Computed values

Ni2Al3 in P-3m1, P trapped at a vacancy of Ni by r2SCAN meta-GGA (remark: not checked against measurements) -> log10 of the vacancy concentration per host atom required to trap 50% of the P at 100 °C -14.1, log10 of the vacancy concentration per host atom required to trap 50% of the P at 400 °C -8.0, log10 of the vacancy concentration per host atom required to trap 50% of the P at 800 °C -5.1
IrO₂ in P4₂/mnm, V_Ir–P complex by RPBE on rescaled r2SCAN geometries (remark: not checked against measurements) -> log10 of the vacancy concentration per host atom required to trap 50% of the P at 100 °C -77.3, log10 of the vacancy concentration per host atom required to trap 50% of the P at 400 °C -43.0, log10 of the vacancy concentration per host atom required to trap 50% of the P at 800 °C -27.2
Ti₂AlC in P6₃/mmc, V_Al–P complex by r2SCAN meta-GGA (remark: not checked against measurements) -> log10 of the vacancy concentration per host atom required to trap 50% of the P at 100 °C -46.1, log10 of the vacancy concentration per host atom required to trap 50% of the P at 400 °C -26.0, log10 of the vacancy concentration per host atom required to trap 50% of the P at 800 °C -16.7